DFT results

An interstitial Li atom in wurtzite BeO (No. 186) (q = +1, defect density 1×10²⁰ cm⁻³, without phonon-carrier scattering, orientational average) was studied in HSE06 (partly with r2SCAN force constants) + T-matrix and Boltzmann transport (remark: the same calculation in r2SCAN missed its lab check on dopants that give free carriers; the defect's scattering is probably a little low), where its reduction in lattice thermal conductivity at room temperature equals 33 % and its 300 K thermal resistivity rise due to defects equals 1.3 m K/kW.
A vacancy on N's site in wurtzite AlN (P63mc) (charge +1, no free-carrier scattering, 1e20 defects/cm³, averaged over directions) was studied in HSE06 (partly with r2SCAN force constants) + T-matrix and Boltzmann transport (remark: the same calculation in r2SCAN missed its lab check on dopants that give free carriers; the defect's scattering is probably a little low; a lower structure may have been missed; this charge state may not be the stable one), where its reduction in lattice thermal conductivity at room temperature equals 46 % and its 300 K thermal resistivity rise due to defects equals 2.5 m K/kW.